Simulation summary

Within HSE06 hybrid DFT, S on C's site next to interstitial C in 4H-SiC [P63mc] (4H polytype, charge +1, spin 1/2, on the hexagonal site of C, about C1 symmetry, nucleus: Si with 4 C at 1.73 to 1.89 Å, 1.73 Å from the atom with the most spin) (remark: the isotropic part lacks core polarization) is found to have an isotropic part of the ²⁹Si hyperfine tensor of 27.3 MHz and a ²⁹Si anisotropic HFCC A_aniso (A∥ = A_iso + 2A_aniso) of 1.23 MHz.
A substitutional Au dopant complexed with a substitutional Se dopant (AuSi–SeSi) in c-silicon (charge +2, spin 1/2, about Cs symmetry, nucleus: Si with 4 Si at 2.34 to 2.37 Å, 6.08 Å from the atom with the most spin, mean of 2 alike) was studied in PBEsol on HSE06 geometries (remark: the isotropic part lacks core polarization), where its isotropic part of the ²⁹Si hyperfine tensor equals -12.5 MHz and its ²⁹Si anisotropic HFCC A_aniso (A∥ = A_iso + 2A_aniso) equals -4.16 MHz.